Simulation summary

- Ti3NbO8 in P2/m: r2SCAN+rVV10 B0 229 GPa
- GeO6Te2 in P21/c: DFT-r2SCAN highest principal lattice thermal conductivity (LTC) at 300 K from an r2SCAN phonon BTE calculation 11.30 W m⁻¹ K⁻¹
- Fe2CoSn3 in Cmmm: DFT-r2SCAN maximum on-site magnetic moment 2.69 Bohr magnetons, μ_0M_s 0.71 T, absolute spin polarisation at the Fermi level 29 %, magnetic energy difference ΔE = E_other − EFM (lowest-energy other order) 8 meV per magnetic atom
- calcium metasilicate-walstromite: r2SCAN+rVV10 magnetic moment per atom 0.00 μB/atom
- Zn2Sn2SbAs3 in C2: r2SCAN+rVV10, harmonic r2SCAN+vdW rms vibrational amplitude of Sb per Cartesian direction at 298 K 0.1041 Å
- K2SnAs2S6 in P-3: DFT-HSE06 Nv*K* (electrons, HSE06) 1.1, effective mass m* of electrons along the axis of smallest mass from the HSE06 hybrid functional 0.37 m_0, me* (HSE06, heaviest direction) 1.03 m_0, smallest HSE06 direct gap between the first and second conduction bands near the band edge 1.56 eV, assured Nv*K* for electrons (HSE06) 1.1, assured electron density-of-states effective mass (HSE06) 0.50 m_0
- CdTlZr6 in Fm-3m: DFT-r2SCAN density 8.08 g/cc, signed distance to the hull of all other phases (positive above) 15 meV per atom, cohesive energy Ec 4.79 eV per atom, electronic density of states at the Fermi level N(EF) 0.88 per eV per atom
- C15 CaPd2: phonons alone in PBEsol, at 300 K electron MFP at 300 K 8.0 nm